Simulation summary

| crystal | space group | functional | cell volume per atom [A^3/atom] |
|---|---|---|---|
| La4SbSe2S | Imma | GGA-PBEsol | 28.2 |
| Cu3O | P-31m | HSE | 11.0 |